Computed values

beta-Si3N4 in P63/m, started as P63/m by DFT-PBE (remark: doubtful: it includes the strain energy of another functional's geometry) => relative energy E_rel (reference: I-43d structure) -99.20 meV/atom